Computed values

- HfNi2ZnAl4 [I4/mmm], neutral vacant Hf site, 32-atom simulation cell: DFT-HSE06 electronic DOS in a window of about ±0.4 eV centered on the Fermi energy 0.286 states/eV per atom